Compound  Case  Theory  Lowest optical phonon at the zone centre (negative if imaginary) [cm⁻¹]  Mean electronic relative permittivity  Long-wavelength refractive index (mean over directions)
2H-ScCuO2  uniaxial strain ε = -3% along [1-100]  r2SCAN+D3(BJ)-ATM  51.02  5.575  2.361